{"formula": "Cd3Zn3S5Se", "sg": "Cm", "xc": "optB88-vdW", "remark": "doubtful: it includes the strain energy of another functional's geometry", "formation energy [eV per atom]": -0.9}
{"formula": "MnNiCl4", "sg": "Cmmm", "xc": "DFT-PBE", "formation energy [eV per atom]": -0.9}
{"formula": "Ni5Te8", "sg": "C2/m", "xc": "DFT-PBE", "formation energy [eV per atom]": -0.2}
{"formula": "Ni3Cu3InSn", "sg": "Pmm2", "xc": "DFT (r2SCAN)", "formation energy [eV per atom]": 0.3}
{"formula": "Na2NbNO6", "sg": "R32", "xc": "DFT-PBEsol", "formation energy [eV per atom]": -1.4}
{"formula": "CsAgMoS4", "sg": "F-43m", "xc": "DFT (r2SCAN)", "formation energy [eV per atom]": -0.6}
{"formula": "Bi2As2Se3Te3", "sg": "Cm", "xc": "DFT (LDA)", "remark": "doubtful: it includes the strain energy of another functional's geometry", "formation energy [eV per atom]": -0.1}
{"formula": "V4CoAs", "sg": "P4/mcc", "xc": "DFT-PBE", "formation energy [eV per atom]": -0.2}